{"formula": "Zr5TiZn6", "sg": "Cmmm", "case": "(010) surface, 20.7 Å film", "xc": "r²SCAN", "work function [eV]": 3.96}
{"formula": "SrPdBi2O6", "sg": "R3, No. 146", "case": "Sb on the Bi site (Sb(Bi)) (site 2 of 2), on 1 of 8 sublattice sites", "xc": "HSE", "remark": "doubtful: it includes the strain energy of another functional's geometry", "substitution energy [eV]": -0.16}
{"formula": "ScAgTe2", "sg": "P2/m, No. 10", "case": "neutral vacancy on the Sc sublattice (V(Sc)) (site 1 of 2), 32-atom supercell, referenced to the pure elements", "xc": "r²SCAN", "formation energy [eV]": 4.59}
{"formula": "CoPd", "sg": "R-3m, No. 166", "xc": "GGA-PBEsol", "volume [Å³/atom]": 12.7}
{"formula": "hexagonal K3Bi", "sg": "P63/mmc", "case": "Se substituting for Bi, 1 in 6", "xc": "GGA-PBEsol", "remark": "doubtful", "net spin moment of the cell [μB]": 0.255, "largest spin moment on one atom [μB]": 0.008}
{"formula": "RbAg2Cl3", "sg": "Immm", "case": "(100) surface, 8.5 Å film", "xc": "GGA-PBEsol", "electron affinity [eV]": 3.53}
{"formula": "VMo", "sg": "Pmmn", "xc": "vdW-DF3-opt1", "remark": "doubtful: it includes the strain energy of another functional's geometry", "formation energy [eV/atom]": -0.10}
{"formula": "CaTi2Ir2 (100)", "sg": "I4/mmm, No. 139", "case": "film 6.3 angstroms in thickness", "xc": "HSE", "density of states within about 0.2 eV of the Fermi level [states/eV per atom]": 0.648}
{"formula": "Sc3Cu2Al7", "sg": "C2/m, No. 12", "xc": "DFT-LDA", "density of states within about 0.4 eV of the Fermi level [states/eV per atom]": 0.428}
{"formula": "CdSnZnO3", "sg": "P2_1/m, No. 11", "case": "Cu on the Zn site (Cu(Zn)), on 1 of 4 sublattice sites", "xc": "HSE06+D3(BJ)", "remark": "doubtful: it includes the strain energy of another functional's geometry", "substitution energy [eV]": 1.67}
{"formula": "MgIrRhAl", "sg": "F-43m, No. 216", "xc": "r²SCAN", "lattice constant a [Å]": 6.051, "density [g/cm³]": 10.38, "mean distance to the nearest neighbour [Å]": 2.620, "mean distance from Mg to its 8 nearest neighbours [Å]": 2.620}
{"formula": "ordered PdTeSe0.5S0.5", "case": "two-dimensional crystal", "xc": "HSE06+D3(BJ)", "remark": "doubtful", "work function [eV]": 6.15}
{"formula": "Hf5Nb3CN7", "sg": "Pm", "case": "neutral Nb vacancy (site 2 of 3), 32-atom cell", "xc": "DFT-LDA", "density of states within about 0.4 eV of the Fermi level [states/eV per atom]": 0.280}
{"formula": "BaNiGe2", "sg": "R-3m", "case": "(11-20) surface, 14.2 Å film", "xc": "r²SCAN", "work function [eV]": 3.08}
{"formula": "Ti2PtSi2 (100)", "sg": "P4/mbm, No. 127", "case": "film 6.2 angstroms in thickness", "xc": "r²SCAN", "density of states within about 0.2 eV of the Fermi level [states/eV per atom]": 0.598}
{"formula": "Na2AgCl3", "sg": "C2/m, No. 12", "xc": "DFT-LDA", "bulk modulus [GPa]": 42}
{"formula": "Cd3ZnS3Te", "sg": "P3m1", "case": "(11-20) surface, 8.3 Å film", "xc": "GGA-PBEsol", "ionization energy [eV]": 5.60}
{"formula": "K4AuCuAs2", "sg": "C2/m, No. 12", "case": "neutral vacancy on the Cu sublattice (V(Cu)), cell size N_atoms = 32", "xc": "HSE", "theoretical widest gap near the Fermi level [eV]": 1.256, "theoretical gap between filled and empty levels [eV]": 0.000}
{"formula": "TiCl2", "sg": "R3m", "case": "sheet, 3 layers", "xc": "TASK", "ionization energy [eV]": 4.22}
{"formula": "NiAu6Cu5", "sg": "Immm", "case": "(001) surface, 17.9 Å film", "xc": "r²SCAN", "work function [eV]": 4.91}
{"formula": "Zr3O2", "case": "(10-11) film, about 12 Å thick, with Ti for the outermost Zr", "xc": "GGA-PBEsol", "mean distance to the nearest neighbour [Å]": 2.161, "height between the outermost atoms [Å]": 9.953, "distance from a replaced site to the nearest atom of the rest of the film [Å]": 1.961}
{"formula": "BaCu2GaS4 (100)", "sg": "I-42m, No. 121", "case": "film 6.3 angstroms in thickness", "xc": "GGA-PBEsol", "work function [eV]": 5.24}
{"formula": "NiBi2 (110)", "sg": "Pa-3, No. 205", "case": "film 9.2 angstroms in thickness", "xc": "HISS", "work function [eV]": 4.22}
{"formula": "Mg2InN", "sg": "R-3m, No. 166", "case": "neutral Mg-on-In antisite (Mg(In)), cell size N_atoms = 28", "xc": "optB88-vdW", "density of states within about 0.4 eV of the Fermi level [states/eV per atom]": 0.243}
{"formula": "TiSiC2 (11-20)", "sg": "P3m1, No. 156", "case": "film 9.7 angstroms in thickness", "xc": "HSE", "electron affinity [eV]": 2.86}
{"formula": "GaSb (001)", "sg": "P4_2/mnm, No. 136", "case": "film 6.5 angstroms in thickness", "xc": "r²SCAN", "ionization energy [eV]": 4.89, "measured": "GaSb (F-43m): ionisation energy = 4.71 eV (photothreshold)"}
{"formula": "CrIrGa2", "sg": "Fm-3m, No. 225", "xc": "GGA-PBEsol", "net magnetic moment [μB/atom]": 0.73}
{"formula": "InNbO4", "sg": "P2/c, No. 13", "xc": "AM05", "theoretical widest gap near the Fermi level [eV]": 3.155, "theoretical gap between filled and empty levels [eV]": 3.155}
{"formula": "Ag2HgSiSeTe3 (010)", "sg": "Cm, No. 8", "case": "film 8.8 angstroms in thickness", "xc": "HISS", "remark": "doubtful: it includes the strain energy of another functional's geometry", "surface energy [J/m2]": 0.29}
{"formula": "HfTaNb", "sg": "P4/nmm", "xc": "TM", "density of states within about 0.4 eV of the Fermi level [states/eV per atom]": 1.445}
{"formula": "InGa2P2As", "sg": "P3m1, No. 156", "case": "C on the As site (C(As)) (site 2 of 2), on 1 of 6 sublattice sites", "xc": "DFT-LDA", "remark": "doubtful: it includes the strain energy of another functional's geometry", "substitution energy [eV]": 2.87}
{"formula": "Na4AuCoO5", "sg": "Cmcm, No. 63", "case": "neutral vacancy on the O sublattice (V(O)) (3-fold site), cell size N_atoms = 44", "xc": "optB88-vdW", "net spin moment of the cell [μB]": 12, "largest spin moment on one atom [μB]": 2.767}